{"compound": "amorphous In-Zn mixed oxide with a molar In-to-Zn ratio of 1:3", "system": "Zn atom (bonded to 4 O; 3.94 Å from the defect) at an O vacancy (charge 0; the missing O was bonded to 4 Zn; nearest metals Zn at 1.2 Å, Zn at 1.5 Å, Zn at 2.6 Å, Zn at 3.0 Å and Zn at 3.0 Å)", "method": "HSE06 on r²SCAN geometries", "remark": "such values missed their lab check; a learned potential made the glass; it may ionize in a larger cell; includes a lasting rearrangement of the glass", "⁶⁷Zn quadrupole coupling C_Q (eQV_zz/h) [MHz]": -13.1}
{"compound": "amorphous Ga-Zn mixed oxide with a molar Ga-to-Zn ratio of 1:5", "system": "Zn atom (bonded to 4 O; 3.41 Å from the defect) at an O vacancy (charge 0; the missing O was bonded to 1 Ga and 3 Zn; nearest metals Zn at 1.4 Å, Zn at 1.8 Å, Zn at 1.9 Å, Ga at 3.0 Å and Zn at 3.4 Å)", "method": "r²SCAN", "remark": "such values missed their lab check; a learned potential made the glass; includes a lasting rearrangement of the glass", "⁶⁷Zn quadrupole coupling C_Q (eQV_zz/h) [MHz]": 31.1, "η_Q": 0.49}
{"compound": "amorphous Ga-Zn mixed oxide with a molar Ga-to-Zn ratio of 5:1", "system": "Zn atom (bonded to 5 O; to 6 O without the defect; 2.71 Å from the defect) at interstitial H (charge -1; as a hydroxyl; nearest metals Ga at 2.3 Å, Ga at 2.4 Å, Ga at 2.4 Å, Zn at 2.7 Å and Ga at 3.1 Å)", "method": "HSE06 on r²SCAN geometries", "remark": "such values missed their lab check; a learned potential made the glass; metals trap two of the electrons; includes a lasting rearrangement of the glass", "⁶⁷Zn quadrupole coupling C_Q (eQV_zz/h) [MHz]": -14.0}
{"compound": "amorphous In-Zn mixed oxide with a molar In-to-Zn ratio of 1:5", "system": "Zn atom (bonded to 5 O; 3.43 Å from the defect) at interstitial H (charge -1; as a hydroxyl; nearest metals Zn at 2.4 Å, Zn at 2.6 Å, Zn at 2.7 Å, Zn at 2.9 Å and Zn at 3.0 Å)", "method": "HSE06 on r²SCAN geometries", "remark": "such values missed their lab check; a learned potential made the glass; it may ionize in a larger cell; metals trap two of the electrons, and in HSE06 such forms are almost never as stable as charge +1", "⁶⁷Zn quadrupole coupling C_Q (eQV_zz/h) [MHz]": 10.8}
{"compound": "amorphous phase of In-Ga-Zn-O with 1:4:1 cation stoichiometry", "system": "Zn atom (bonded to 4 O; 3.55 Å from the defect) at an O vacancy (charge +2; the missing O was bonded to 1 In, 1 Ga and 1 Zn; nearest metals Ga at 2.0 Å, Zn at 2.3 Å, In at 2.8 Å, Ga at 3.1 Å and Zn at 3.1 Å)", "method": "LAK on r²SCAN geometries", "remark": "such values missed their lab check; a learned potential made the glass; includes a lasting rearrangement of the glass; the sign means little, as η is near 1", "⁶⁷Zn quadrupole coupling C_Q (eQV_zz/h) [MHz]": -20.4}
{"compound": "amorphous phase of In-Ga-Zn-O with 1:3:6 cation stoichiometry", "system": "Zn atom (bonded to 3 O; to 4 O without the defect; 1.78 Å from the defect) at an O vacancy (charge 0; the missing O was bonded to 1 Ga and 3 Zn; nearest metals Ga at 1.6 Å, Zn at 1.7 Å, Zn at 1.8 Å, Zn at 2.7 Å and Zn at 3.0 Å)", "method": "LAK on r²SCAN geometries", "remark": "such values missed their lab check; a learned potential made the glass", "⁶⁷Zn quadrupole coupling C_Q (eQV_zz/h) [MHz]": -20.3}
{"compound": "a-InGaZnO4 (low density, 4.75 g/cc)", "system": "Zn atom (bonded to 3 O and 1 H; to 4 O without the defect; 1.95 Å from the defect) at an O vacancy holding two H (charge 0; as two H on metals; the missing O was bonded to 2 In, 1 Ga and 1 Zn; nearest metals In at 2.0 Å, Ga at 2.3 Å, Zn at 2.6 Å, In at 2.6 Å and Zn at 3.5 Å)", "method": "HSE06 on r²SCAN geometries", "remark": "such values missed their lab check; a learned potential made the glass; includes a lasting rearrangement of the glass", "⁶⁷Zn quadrupole coupling C_Q (eQV_zz/h) [MHz]": 34.4}
{"compound": "amorphous phase of In-Ga-Zn-O with 2:3:1 cation stoichiometry", "system": "Zn atom (bonded to 4 O and 1 H; to 5 O without the defect; 1.77 Å from the defect) at interstitial H (charge -1; as H on metal; nearest metals Zn at 1.6 Å, Zn at 1.8 Å, In at 2.6 Å, Ga at 3.1 Å and Ga at 3.4 Å)", "method": "LAK on r²SCAN geometries", "remark": "such values missed their lab check; a learned potential made the glass; usually not the lowest form at this charge; includes a lasting rearrangement of the glass", "⁶⁷Zn quadrupole coupling C_Q (eQV_zz/h) [MHz]": 11.0}
{"compound": "amorphous In-Ga-Zn oxide (In:Ga:Zn = 1:1:2)", "system": "Zn atom (bonded to 4 O; 2.40 Å from the defect) at interstitial H (charge -1; as a hydroxyl; nearest metals Zn at 2.4 Å, Zn at 2.5 Å, Zn at 2.5 Å, Ga at 2.5 Å and Zn at 2.9 Å)", "method": "LAK on r²SCAN geometries", "remark": "such values missed their lab check; a learned potential made the glass; it may ionize in a larger cell; metals trap two of the electrons, and in HSE06 such forms are almost never as stable as charge +1", "⁶⁷Zn quadrupole coupling C_Q (eQV_zz/h) [MHz]": -18.0}
{"compound": "amorphous Ga-Zn oxide (Ga:Zn = 1:1)", "system": "Zn atom (bonded to 4 O; 3.39 Å from the defect) at interstitial H (charge +1; as a hydroxyl; nearest metals Ga at 2.4 Å, Ga at 2.5 Å, Ga at 2.6 Å, Zn at 2.9 Å and Zn at 3.1 Å)", "method": "LAK on r²SCAN geometries", "remark": "such values missed their lab check; a learned potential made the glass; includes a lasting rearrangement of the glass", "⁶⁷Zn quadrupole coupling C_Q (eQV_zz/h) [MHz]": -22.8}
{"compound": "amorphous In-Zn oxide (In:Zn = 2:1)", "system": "Zn atom (bonded to 4 O; 2.46 Å from the defect) at interstitial H (charge -1; as a hydroxyl; nearest metals Zn at 2.5 Å, Zn at 2.6 Å, In at 2.7 Å, In at 2.8 Å and In at 2.9 Å)", "method": "HSE06 on r²SCAN geometries", "remark": "such values missed their lab check; a learned potential made the glass; metals trap two of the electrons, and in HSE06 such forms are almost never as stable as charge +1; includes a lasting rearrangement of the glass", "⁶⁷Zn quadrupole coupling C_Q (eQV_zz/h) [MHz]": 19.1}
{"compound": "amorphous In-Zn mixed oxide with a molar In-to-Zn ratio of 5:1", "system": "Zn atom (bonded to 4 O; 2.70 Å from the defect) at an O vacancy holding one H (charge +1; as H on metal; the missing O was bonded to 2 In and 2 Zn; nearest metals Zn at 1.9 Å, In at 2.2 Å, In at 2.3 Å, Zn at 2.7 Å and In at 3.8 Å)", "method": "r²SCAN", "remark": "such values missed their lab check; a learned potential made the glass", "⁶⁷Zn quadrupole coupling C_Q (eQV_zz/h) [MHz]": 35.5, "η_Q": 0.88}
{"compound": "amorphous Ga-Zn mixed oxide with a molar Ga-to-Zn ratio of 1:2", "system": "Zn atom (bonded to 3 O and 1 H; to 4 O without the defect; 1.76 Å from the defect) at an O vacancy holding two H (charge 0; as two H on metals; the missing O was bonded to 1 Ga and 3 Zn; nearest metals Zn at 2.0 Å, Ga at 2.2 Å, Zn at 2.3 Å, Zn at 2.3 Å and Ga at 3.3 Å)", "method": "HSE06 on r²SCAN geometries", "remark": "such values missed their lab check; a learned potential made the glass; the sign means little, as η is near 1", "⁶⁷Zn quadrupole coupling C_Q (eQV_zz/h) [MHz]": -32.2}
{"compound": "amorphous phase of In-Ga-Zn-O with 2:1:3 cation stoichiometry", "system": "Zn atom (bonded to 3 O; to 4 O without the defect; 2.57 Å from the defect) at an O vacancy holding two H (charge +2; as one H on metal and a hydroxyl; the missing O was bonded to 2 In and 2 Zn; nearest metals In at 2.1 Å, In at 2.2 Å, Zn at 2.6 Å, Zn at 3.1 Å and Zn at 3.2 Å)", "method": "LAK on r²SCAN geometries", "remark": "such values missed their lab check; a learned potential made the glass", "⁶⁷Zn quadrupole coupling C_Q (eQV_zz/h) [MHz]": 44.8}
{"compound": "amorphous In-Zn mixed oxide with a molar In-to-Zn ratio of 1:1", "system": "Zn atom (bonded to 4 O at 1.91 to 2.21 Å), defect-free, quenched sample 5", "method": "r²SCAN", "remark": "such values missed their lab check; a learned potential made the glass", "⁶⁷Zn quadrupole coupling C_Q (eQV_zz/h) [MHz]": 36.3, "η_Q": 0.71}
{"compound": "amorphous In-Zn mixed oxide with a molar In-to-Zn ratio of 1:2", "system": "Zn atom (bonded to 4 O; 3.60 Å from the defect) at an O vacancy with one H 2.9 Å away (charge -1; as H on metal; the missing O was bonded to 1 In and 3 Zn; the metals nearest to the vacant site are Zn at 1.5 Å, Zn at 1.6 Å, Zn at 1.9 Å, In at 2.7 Å and In at 2.9 Å)", "method": "LAK on r²SCAN geometries", "remark": "such values missed their lab check; a learned potential made the glass; metals trap two of the electrons, and in HSE06 such forms are almost never as stable as charge +1", "⁶⁷Zn quadrupole coupling C_Q (eQV_zz/h) [MHz]": 13.9}
{"compound": "amorphous In-Ga-Zn oxide (In:Ga:Zn = 5:1:6)", "system": "Zn atom (bonded to 4 O; 3.48 Å from the defect) at an O vacancy holding two H (charge 0; as one H on metal and a hydroxyl; the missing O was bonded to 2 In and 1 Ga; nearest metals Ga at 1.9 Å, In at 2.3 Å, In at 2.5 Å, Zn at 3.2 Å and Zn at 3.8 Å)", "method": "r²SCAN", "remark": "such values missed their lab check; a learned potential made the glass; it may ionize in a larger cell", "⁶⁷Zn quadrupole coupling C_Q (eQV_zz/h) [MHz]": 22.0, "η_Q": 0.76}
{"compound": "amorphous phase of In-Ga-Zn-O with 1:2:1 cation stoichiometry", "system": "Zn atom (bonded to 4 O at 1.94 to 2.02 Å), defect-free, quenched sample 8", "method": "r²SCAN", "remark": "such values missed their lab check; a learned potential made the glass", "⁶⁷Zn quadrupole coupling C_Q (eQV_zz/h) [MHz]": 15.4, "η_Q": 0.73}
{"compound": "amorphous phase of In-Ga-Zn-O with 3:1:1 cation stoichiometry", "system": "Zn atom (bonded to 4 O; to 3 O without the defect; 3.65 Å from the defect) at an O vacancy (charge +2; the missing O was bonded to 3 In and 1 Zn; nearest metals In at 2.5 Å, In at 2.6 Å, Zn at 2.7 Å, In at 2.9 Å and In at 3.4 Å)", "method": "LAK on r²SCAN geometries", "remark": "such values missed their lab check; a learned potential made the glass", "⁶⁷Zn quadrupole coupling C_Q (eQV_zz/h) [MHz]": -25.1}
{"compound": "amorphous In-Ga-Zn oxide (In:Ga:Zn = 2:1:2)", "system": "Zn atom (bonded to 4 O; 3.76 Å from the defect) at interstitial H (charge +1; as a hydroxyl; nearest metals Zn at 2.5 Å, Ga at 2.5 Å, Zn at 2.5 Å, In at 2.7 Å and In at 2.7 Å)", "method": "HSE06 on r²SCAN geometries", "remark": "such values missed their lab check; a learned potential made the glass; includes a lasting rearrangement of the glass", "⁶⁷Zn quadrupole coupling C_Q (eQV_zz/h) [MHz]": 13.0}